O vacancy in amorphous In–Ga–O with a cation ratio In:Ga of 3:1, 180-atom supercell, sample 1, E_F at the CBM, referenced to ½O₂ / HISS (remark: a learned potential made the glass; not checked against measurements) / ΔE_f of the most stable configuration among the sites, q = +2 2.22 eV
amorphous indium silicon oxide (In:Si = 14:1 in atomic ratio) with interstitial hydrogen, 152-atom supercell, sample 1, E_F at the CBM, referenced to ½H₂ / HSE06 (relaxed in HSE06) (remark: a learned potential made the glass; not checked against measurements) / ΔE_f of the most stable configuration among the sites, q = +1 -1.42 eV / formation energy at the most stable site in charge state -1 (hydride only at charge -1) 0.95 eV / ΔE_f of OH adjacent to two trapped electrons at its lowest-energy site (q = -1) 0.99 eV
amorphous indium titanium oxide (In:Ti = 5:1 in atomic ratio) with interstitial hydrogen, 155-atom supercell, sample 1, E_F at the CBM, referenced to ½H₂ / HISS (remark: a learned potential made the glass; not checked against measurements; includes a lasting rearrangement of the glass) / ΔE_f of OH adjacent to two trapped electrons at its lowest-energy site (q = -1) -0.60 eV
oxygen vacancy in amorphous In–Ga–Zn–O (In:Ga:Zn = 1:1:2), 162-atom supercell, sample 8, E_F at the CBM, referenced to ½O₂ / HSE (remark: a learned potential made the glass; not checked against measurements; corrected for the glass's own relaxation) / ΔE_f of the most stable configuration among the sites, q = +2 2.34 eV
amorphous indium germanium oxide (In:Ge = 5:1 in atomic ratio) with interstitial hydrogen, 155-atom supercell, sample 5, E_F at the CBM, referenced to ½H₂ / r²SCAN (remark: a learned potential made the glass; not checked against measurements; the trap may ionise in a larger cell; includes a lasting rearrangement of the glass) / ΔE_f of OH adjacent to two trapped electrons at its lowest-energy site (q = -1) 0.09 eV
amorphous gallium zinc oxide (Ga:Zn = 2:1 in atomic ratio) with interstitial hydrogen, 168-atom supercell, sample 5, E_F at the CBM, referenced to ½H₂ / HISS (remark: a learned potential made the glass; not checked against measurements) / ΔE_f of the most stable configuration among the sites, q = +1 0.12 eV
interstitial H in amorphous Sn-Zn oxide (Sn:Zn = 1:1), mean over samples, Fermi level at the conduction band minimum, against ½H2 / r²SCAN (remark: a learned potential made the glass; not checked against measurements) / ΔE_f of the most stable configuration among the sites, q = +1 -1.38 eV / formation energy at the most stable site in charge state -1 (hydride only at charge -1) 0.98 eV
a-In-Ga-Sn-O (In:Ga:Sn = 4:1:1) containing an H_i defect, 155-atom supercell, sample 4, E_F at the CBM, referenced to ½H₂ / HSE (remark: a learned potential made the glass; not checked against measurements) / ΔE_f of the most stable configuration among the sites, q = +1 -1.64 eV / formation energy at the most stable site in charge state -1 (hydride only at charge -1) 0.97 eV
a-Ga₂O₃ with interstitial H, 180-atom supercell, sample 8, E_F at the CBM, referenced to ½H₂ / HSE06 (relaxed in HSE06) (remark: a learned potential made the glass; not checked against measurements) / ΔE_f of OH adjacent to two trapped electrons at its lowest-energy site (q = -1) 0.27 eV
amorphous indium tin oxide (In:Sn = 5:1 in atomic ratio) with interstitial hydrogen, 155-atom supercell, sample 4, E_F at the CBM, referenced to ½H₂ / HSE06 (relaxed in HSE06) (remark: a learned potential made the glass; not checked against measurements) / ΔE_f of the most stable configuration among the sites, q = +1 -1.84 eV / formation energy at the most stable site in charge state -1 (hydride only at charge -1) 0.72 eV
interstitial H in amorphous In2O3 (in cells of 150 atoms), 150-atom sample no. 6, Fermi level at the conduction band minimum, against ½H2 / HISS (remark: a learned potential made the glass; not checked against measurements) / ΔE_f of the most stable configuration among the sites, q = +1 -1.54 eV / formation energy at the most stable site in charge state -1 (hydride only at charge -1) 0.40 eV / ΔE_f of OH adjacent to two trapped electrons at its lowest-energy site (q = -1) -0.11 eV
amorphous indium magnesium oxide (In:Mg = 5:1 in atomic ratio) with interstitial hydrogen, 145-atom supercell, sample 1, E_F at the CBM, referenced to ½H₂ / r²SCAN (remark: a learned potential made the glass; not checked against measurements; the trap may ionise in a larger cell) / ΔE_f of OH adjacent to two trapped electrons at its lowest-energy site (q = -1) 0.61 eV
a-In-Ga-Zn-O (In:Ga:Zn = 2:1:1) containing an H_i defect, 171-atom supercell, sample 5, E_F at the CBM, referenced to ½H₂ / HISS (remark: a learned potential made the glass; not checked against measurements) / formation energy at the most stable site in charge state -1 (hydride only at charge -1) 0.26 eV
a-In-Sn-Zn-O (In:Sn:Zn = 4:1:1) containing an H_i defect, 150-atom supercell, sample 3, E_F at the CBM, referenced to ½H₂ / DD-PBE0 (remark: a learned potential made the glass; not checked against measurements; includes a lasting rearrangement of the glass) / ΔE_f of OH adjacent to two trapped electrons at its lowest-energy site (q = -1) 0.17 eV
amorphous tin zinc oxide (Sn:Zn = 1:2 in atomic ratio) with interstitial hydrogen, sample average, E_F set to the CBM, μ = ½E(H₂) / HSE06 (relaxed in HSE06) (remark: a learned potential made the glass; not checked against measurements) / ΔE_f of the most stable configuration among the sites, q = +1 -1.05 eV / formation energy at the most stable site in charge state -1 (hydride only at charge -1) 0.44 eV
amorphous indium tungsten oxide (In:W = 5:1 in atomic ratio) with interstitial hydrogen, 165-atom supercell, sample 6, E_F at the CBM, referenced to ½H₂ / r²SCAN (remark: a learned potential made the glass; not checked against measurements) / ΔE_f of the most stable configuration among the sites, q = +1 -1.10 eV / formation energy at the most stable site in charge state -1 (hydride only at charge -1) 0.47 eV